DFT-r2SCAN gives Co₂C (Pnnm) a G-modulus of 115 GPa and a Young's modulus E of 299 GPa.